Simulation summary

compound  symmetry  system  theory  result
barium hafnium zirconium oxide Ba3HfZr2O9  #123  -  SevenNet-l3i5 (machine-learned potential)  arithmetic mean of the Voigt and Reuss shear moduli 91.50 GPa; VRH-averaged elastic modulus E 228.5 GPa
Co2Ni2SiGe  #187  -  PBEsol  density of states within about 0.2 eV of the Fermi energy 0.685 states/eV per atom; spin polarisation near the Fermi level -12.60 %; highest spin magnetic moment among all atomic sites 0.246 μ_B
AlB2-type yttrium disilicide  -  +1% biaxial strain in the (0001) plane  LDA  lowest optical phonon frequency at Γ (imaginary shown as negative) 134.8 cm⁻¹
hafnium disulphide  -  sheet, +1.5% uniaxial strain in its plane, at right angles to a shortest lattice vector  HSE06  valence band maximum below the vacuum level 6.9 eV